Simulation summary

Q: What does MACE-MPA-0+D3(BJ) (machine-learned potential) give for tetragonal Hf3SnO8 [I-42m, no. 121] (remark: doubtful: the cell and its end members may not have kept one structure)?
A: The formation energy referenced to the P42/nmc phases of HfO2 and SnO2 is 7.916 meV/atom.